With r2SCAN, we obtain for Nb6AsSeS6 in Pm an energy of formation of -1.2 eV per atom.
Calculations on Ba4Cu3O6F2 in I4/mmm with r²SCAN+U yield an energy of formation of -2.3 eV per atom.